Simulation summary

Compound; Case; Functional; Remark; Reaction energy per added molecule (from 0 to 0.8 per nm²) [eV]; Reaction energy per added molecule (from 0.8 to 1.6 per nm²) [eV]; Reaction energy per added molecule (from 1.6 to 2.4 per nm²) [eV]; Reaction energy per added molecule (from 2.4 to 3.1 per nm²) [eV]; Reaction energy per added molecule (from 3.1 to 3.9 per nm²) [eV]; Reaction energy per added molecule (from 3.9 to 4.7 per nm²) [eV]
a-Ta2O5 (4.7 OH/nm²); inhibitor layer of butylphosphonic acid (bound by BuPO3H2 + OH* → PC4H10O3* + H2O), 1.27 nm² cell; ωB97M-V//r2SCAN+rVV10; "r2SCAN+rVV10 missed its lab check on layers' densities and losses; one patch of a glass that a learned potential made; sensitive to the site; the slab has a lower form"; -1.68; -1.31; -1.41; -1.04; -1.44; -0.84